(010) surface of fluorinated β-Ga$_2$O$_3$, 11.6 F atoms/nm², ligand transfer F* + SnCl4 → Cl* + SnFCl3, which hands Cl to a top Ga atom (originally bonded to 3 F and 2 O), surface area of 1.37 nm² per cell
functional: r2SCAN+rVV10
remark: the surface is metastable, as it has a lower form
Cl-Ga distance of the newly formed bond in the product: 2.35 Å